Compound	Symmetry	Method	Lowest Γ-point phonon frequency excluding acoustic modes (imaginary reported as negative) [cm^-1]
C10H10Br2CdN6O2	P-1	rVV10	21.06